## SiO2 (P6322, no. 182), uniaxial strain ∥ [1-100]: -3%
MACE-MPA-0 (machine-learned potential) results
energy relative to the unstrained cell: 1.956 meV/atom
uniaxial stress, positive in tension: -2.444 GPa

## Ga4AlN2As3 (R3m, no. 160), +2% biaxial strain parallel to (0001), zero out-of-plane strain
PET-MAD-S 1.6 (machine-learned potential) results
energy relative to the unstrained cell: 9.049 meV/atom
mean in-plane stress, positive in tension: 3.927 GPa

## TaTi (P4/nmm, no. 129), under biaxial strain of +1.5% in the (100) plane
EAM (force field) results
energy relative to the unstrained cell: 3.040 meV/atom
mean in-plane stress, positive in tension: 1.836 GPa

## B7N5P2 (R3m, no. 160), under biaxial strain of -0.75% in the (11-20) plane
SevenNet-0 (machine-learned potential) results
energy relative to the unstrained cell: 1.451 meV/atom
mean in-plane stress, positive in tension: -4.182 GPa

## Hg6ZnCd5Se4Te8 (Fmm2, no. 42), sheared by +1.2% between the [100] and [010] axes
PET-OMAD-S+D3(BJ) (machine-learned potential) results
energy relative to the unstrained cell: 0.101 meV/atom
shear stress: 0.085 GPa

## Sc6AsN5 (P31m, no. 157), +1% biaxial strain parallel to (0001), zero out-of-plane strain
PET-MAD-S 1.6 (machine-learned potential) results
energy relative to the unstrained cell: 2.783 meV/atom
mean in-plane stress, positive in tension: 2.753 GPa

## WTi3O8 (Immm), +2.4% biaxial strain in the (001) plane, other dimensions held
MACE-MPA-0 (machine-learned potential) results
energy relative to the unstrained cell: 18.45 meV/atom
mean in-plane stress, positive in tension: 10.40 GPa

## Ge2Te5 (C2/m), +3.6% shear strain between [100] and [010]
PBEsol results
energy relative to the unstrained cell: 2.383 meV/atom
shear stress: 0.714 GPa